Simulation summary

We ran DFT (PBEsol) on Heusler BiPd₂Y and found that its density of states within about 0.4 eV of the Fermi energy is 0.341 states/eV per atom.
We ran DFT (r2SCAN) on Au₃CuMn in C2/c, No. 15 and found that its E_form is -0.17 eV per atom.
We ran DD-r2SCANH on K2CN2 in C2/m and found that its calculated band gap is 6.40 eV.
We ran DFT (r2SCAN) on PdZn8 in I4/mmm and found that its E_form is -0.14 eV per atom.
We ran DFT (r2SCAN) on ordered Hf₀.₂₅Ti₀.₇₅O₂ in Cm, No. 8 (-1% biaxial strain in the (001) plane) and found that its volume is 11.9 Å^3/atom.
When BaSrAu2S2Br2 in P4mm is calculated with DFT (PBEsol), the volume is 26.8 Å^3/atom.
When Sn2SSeTe2 in P2 is calculated with DFT (PBEsol), the configurational energy relative to the ordered C2 structure containing 100% unlike pairs is -3.829 meV atom⁻¹.
We ran DFT (r2SCAN) on CaSe₂Y in Imma, No. 74 and found that its density of states within about 0.4 eV of the Fermi energy is 0.317 states/eV per atom and its energy difference ΔE with respect to the P4/mmm ordered configuration is -1.272 meV atom⁻¹.